Computed values

With DFT-HSE06, we obtain for Zn_W in free-standing monolayer 2H-WSe2 (remark: a charge is only barely stable; such values missed their lab check) a (0/+) level relative to the valence band maximum of 0.14 eV, a (0/+) level's depth below the conduction band minimum of 1.94 eV and a charge-state transition energy E(+1/0) on the absolute vacuum scale of -5.33 eV.
With DFT-HSE06, we obtain for free-standing single layer of 1T-SnSe2 with one Sn atom missing (remark: the same atoms are lower as another defect; such values missed their lab check) a (0/2+) level relative to the valence band maximum of 0.60 eV, a (0/2+) level's depth below the conduction band minimum of 0.92 eV and a charge-state transition energy E(+2/0) on the absolute vacuum scale of -5.97 eV.
With HISS, we obtain for fluorine at an interstitial site adjacent to a vacant indium site in c-In2O3 (6-fold O-coordinated In site, mean distance 2.19 Å, total magnetic moment 2 μB for q = 0 and 1 μB for q = -1) (remark: the same atoms are lower as another defect; one charge is never the lowest (negative U); this method missed its lab check) a (−/0) level relative to the valence band maximum of 2.45 eV and a (−/0) level's depth below the conduction band minimum of 1.10 eV.
Calculations on cadmium at the yttrium position in yttrium aluminum garnet (Y3Al5O12) with r2SCAN with HSE06 band edges + a polaron self-interaction correction (remark: the host's gap may be too narrow; the carriers probably lie mostly on the host's atoms; this method missed its lab check) yield a (−/0) level relative to the valence band maximum of 1.44 eV and a (−/0) level's depth below the conduction band minimum of 4.81 eV.
With HISS, we obtain for zinc at the gallium position adjacent to lithium at the gallium position in wurtzite GaN (net spin moment: 2 μB for charge +1, 1 μB for charge 0) (remark: this method missed its lab check) a (0/+) level relative to the valence band maximum of 0.94 eV and a (0/+) level's depth below the conduction band minimum of 3.12 eV.
Calculations on H_ad–Sn_Mo complex, free-standing 2H-phase MoS2 single layer with r2SCAN+rVV10 (remark: such values missed their lab check) yield a (0/+) level relative to the valence band maximum of 0.19 eV, a (0/+) level's depth below the conduction band minimum of 1.58 eV, a charge-state transition energy E(+1/0) on the absolute vacuum scale of -5.97 eV, a (−/0) level relative to the valence band maximum of 0.98 eV, a (−/0) level's depth below the conduction band minimum of 0.79 eV and a charge-state transition energy E(0/-1) on the absolute vacuum scale of -5.18 eV.
Calculations on fluorine at an interstitial site adjacent to calcium at the hafnium position in m-HfO2 (net spin moment: 1 μB for charge -2, 0 μB for charge -3, metastable defect configuration for charge -3) with DFT-HSE06 (remark: one charge is never the lowest (negative U)) yield a (3−/2−) level relative to the valence band maximum of 2.33 eV and a (3−/2−) level's depth below the conduction band minimum of 3.39 eV.
With DD-RSH-CAM, we obtain for P on Mg's site in MgZnSe2 (space group P-4m2) (an ordered alloy) a (0/+) level relative to the valence band maximum of 2.21 eV, a (0/+) level's depth below the conduction band minimum of 1.55 eV, a (−/0) level relative to the valence band maximum of 2.82 eV and a (−/0) level's depth below the conduction band minimum of 0.93 eV.
Calculations on cobalt at an interstitial site in argutite (GeO2) with G₀W₀@r2SCAN + r2SCAN relaxation energies (remark: a lower state may be missing; less sure for a partly filled d or f shell; an unsure finite-size correction; the host's gap may be too narrow; not converged with the cell's size; not checked against measurements) yield a (2+/3+) level relative to the valence band maximum of 1.81 eV.
Calculations on silicon at the selenium position in MgZn7Se8 (space group F-43m) (ordered alloy, 16e site, 4 Zn neighbours at a mean 2.47 Å) with r2SCAN with HSE06 band edges + a polaron self-interaction correction (remark: may be too deep; the host's gap may be too narrow) yield a (2−/−) level relative to the valence band maximum of 2.00 eV and a (2−/−) level's depth below the conduction band minimum of 0.49 eV.
Calculations on a vacant oxygen site adjacent to lanthanum at the aluminum position in α-Al2O3 (net spin moment: 0 μB for charge 0, 1 μB for charge -1) with DFT-HSE06 yield a (−/0) level relative to the valence band maximum of 6.97 eV and a (−/0) level's depth below the conduction band minimum of 1.14 eV.
Calculations on Cr on Dy's site in Dy2O3 (space group Ia-3) (on the 8a site with 6 O neighbours at a mean 2.28 Å) with r2SCAN with HSE06 band edges (remark: less sure for a partly filled d or f shell; the carriers may be the host's own; a charge may not be stable; the host's gap may be too narrow; this method missed its lab check) yield a (2+/3+) level relative to the valence band maximum of 0.60 eV and a (2+/3+) level's depth below the conduction band minimum of 4.85 eV.
Calculations on an extra yttrium atom in organosilicate glass (SiCOH) with one methyl group per three Si (lowest-energy site per supercell, averaged over supercells) with HSE06 on r2SCAN geometries (remark: not checked against measurements; the glass is a bond-switching model) yield a (+/2+) level relative to the valence band maximum of 2.38 eV and a (0/+) level relative to the valence band maximum of 5.35 eV.
With DD-r2SCAN, we obtain for titanium at the hafnium position in HfZrO4 (space group Pc) (net spin moment: 2 μB for charge +2, 1 μB for charge +1) (remark: the same atoms are lower as another defect; the host itself traps this carrier about as well) a (+/2+) level relative to the valence band maximum of 0.82 eV and a (+/2+) level's depth below the conduction band minimum of 5.51 eV.
With HISS, we obtain for osmium at the cadmium position in cubic CdTe (net spin moment: 2 μB for charge 0, 3 μB for charge -1) (remark: the spin is unsure; this method missed its lab check) a (−/0) level relative to the valence band maximum of 1.45 eV and a (−/0) level's depth below the conduction band minimum of 0.40 eV.
With DD-RSH-CAM, we obtain for rhodium at the gallium position in GaAlSb2 (space group P-4m2) (ordered alloy) (remark: spin-orbit coupling matters here, and is left out; less sure for a partly filled d or f shell; a lower state may be missing; a charge may not be stable) a (0/+) level relative to the valence band maximum of 0.23 eV, a (0/+) level's depth below the conduction band minimum of 0.93 eV, a (−/0) level relative to the valence band maximum of 0.45 eV and a (−/0) level's depth below the conduction band minimum of 0.71 eV.